At the HSE12 level, the Mo-Ag-Au compound Mo16AgAu (space group C2/m, no. 12) (+0.8% uniaxial strain along [100]) shows a density of states within about 0.4 eV of the Fermi level of 0.595 states/eV per atom.

According to DFT-r2SCAN, FeCoSi (iron cobalt silicide) (space group P3m1, no. 156) (-1% biaxial strain in the (11-20) plane) has a density of states within about 0.2 eV of the Fermi level of 0.227 states/eV per atom, a spin polarisation near the Fermi level of 97.65 % and a largest spin moment on one atom of 2.855 μB.

At the DFT-r2SCAN level, chalcopyrite AgAlS2 (space group I-42d, no. 122) shows a shear modulus (Hill average) of 20.51 GPa, a Young's modulus (Hill average) of 56.12 GPa, an energy relative to the Ama2 structure of -112.7 meV/atom, a Poisson's ratio (Hill average) of 0.368 and a longitudinal speed of sound in a polycrystal of 5.018 km/s.

At the DFT-PBEsol level, Ni3C (nickel carbide) (space group P6322, no. 182) (+2.25% biaxial strain in the (10-10) plane, other dimensions held) shows a calculated band gap of 0.00 eV.